Simulation summary

* P21/m Bi2In4S9(001) on I-42d CuGaSe2(110): r²SCAN+rVV10 with HSE06 band edges ΔE_v (film relative to the substrate) -1.15 eV, ΔE_c (film relative to the substrate) -0.206 eV
* cubic BaS(100)/cubic InAs(110) heterojunction: r²SCAN+rVV10 with HSE06 band edges ΔE_v (film relative to the substrate) -0.795 eV, ΔE_c (film relative to the substrate) 1.98 eV
* orthorhombic Sb₂Se₃(101)/tetragonal CuGaSe₂(110) heterojunction: r²SCAN+rVV10 with HSE06 band edges ΔE_v (film relative to the substrate) -0.642 eV, ΔE_c (film relative to the substrate) -0.665 eV
* trigonal SrGeTeO₆(0001)/rhombohedral ZnTiO₃(0001) heterojunction: r²SCAN+rVV10 with HSE06 band edges ΔE_v (film relative to the substrate) -1.07 eV, ΔE_c (film relative to the substrate) -0.588 eV
* cubic SnTe(111)/rhombohedral ZnTiO₃(0001) heterojunction: r²SCAN+rVV10 with HSE06 band edges ΔE_v (film relative to the substrate) 3.88 eV, ΔE_c (film relative to the substrate) -0.627 eV
* Pm-3m VTc(110) on P63/mmc WSe2(0001): r²SCAN+rVV10 shortest nearest-neighbor distance across the interface 2.48 Å, interfacial dipole energy 0.849 eV
* orthorhombic perovskite BaTiO₃(100)/rhombohedral TlBiS₂(011̄2) heterojunction: r²SCAN+rVV10 with HSE06 band edges ΔE_v (film relative to the substrate) -2.63 eV, ΔE_c (film relative to the substrate) 0.493 eV
* Pnnm NiSb2(010) on Pnma BaCu2Se2(001): r²SCAN+rVV10 (remark: this method failed a lab check: work of separation) work of separation per unit area 1.17 J m⁻²
* trigonal La₂O₃(0001)/hexagonal InGaO₃(101̄0) interface, coincidence cell 2: r²SCAN+rVV10 work of separation per unit area 1.10 J m⁻², shortest nearest-neighbor distance across the interface 1.93 Å, interfacial dipole energy -0.920 eV
* TiAl3-type NbGa₃(001)/layered perovskite Ca₃Ti₂O₇(100) interface: r²SCAN+rVV10 (remark: this method failed a lab check: work of separation) work of separation per unit area 1.46 J m⁻²
* P4/mmm MnAl(001) on Fm-3m Cu(110), fit 3: r²SCAN+rVV10 work of separation per unit area 3.18 J m⁻², shortest nearest-neighbor distance across the interface 2.32 Å, contact potential across the interface -0.115 eV
* monoclinic Ca₃V₂O₈(100)/orthorhombic Si₂N₂O(110) heterojunction: r²SCAN+rVV10 with HSE06 band edges ΔE_v (film relative to the substrate) -1.18 eV, ΔE_c (film relative to the substrate) -2.83 eV
* cubic RuSi(110)/cubic InSb(110) interface: r²SCAN+rVV10 work of separation per unit area 1.97 J m⁻², shortest nearest-neighbor distance across the interface 2.74 Å, interfacial dipole energy 1.27 eV
* monoclinic CuAl(101̄)/rhombohedral RbDyO₂(101̄4) interface: r²SCAN+rVV10 (remark: this method failed a lab check: work of separation) work of separation per unit area 1.17 J m⁻²
* Ag(001) on top of LiF(001): r²SCAN+rVV10 interfacial separation 2.86 Å
* B3 BeTe(110)/tetragonal CuGaS₂(101) interface: r²SCAN+rVV10 work of separation per unit area 0.655 J m⁻², shortest nearest-neighbor distance across the interface 2.06 Å, interfacial dipole energy -0.0341 eV
* hexagonal NdGa₂(0001)/γ-Sr₂GeSe₄(100) interface: r²SCAN+rVV10 (remark: this method failed a lab check: work of separation) work of separation per unit area 2.05 J m⁻²
* Ni₆Mo₂P₃ (space group No. 59): r2SCAN G-modulus 82 GPa, E-modulus 221 GPa
* In₀.₉₃₇₅Ga₀.₀₆₂₅As₀.₃₁₂₅P₀.₆₈₇₅/In₀.₆₈₇₅Ga₀.₃₁₂₅As₀.₅P₀.₅ heterostructure (substrate: InP(001)): HSE06+SOC ΔE_c (second layer relative to the first layer) -0.0152 eV, ΔE_v (first layer relative to the second layer) -0.0773 eV, computed E_g(first layer) 1.04 eV, computed E_g(second layer) 0.945 eV
* I41/amd ZrSiO4(100) on I4/mmm Bi2O2Se(101): r²SCAN+rVV10 work of separation per unit area 0.335 J m⁻², shortest nearest-neighbor distance across the interface 2.72 Å, interfacial dipole energy -0.0145 eV
* MoTe2 on ZnPS3: HSE06 with r²SCAN's spin-orbit shift computed E_g(bottom layer) 3.43 eV, computed E_g(top layer) 1.37 eV
* Pa3Al (space group I4/mmm): r2SCAN G-modulus 56 GPa, E-modulus 142 GPa
* Cr(110) on top of YVO₄(100): r²SCAN+rVV10 interfacial separation 1.22 Å
* P21/m MoTe2(001) on Cmce P(010): r²SCAN+rVV10 (remark: this method failed a lab check: work of separation) work of separation per unit area 0.328 J m⁻²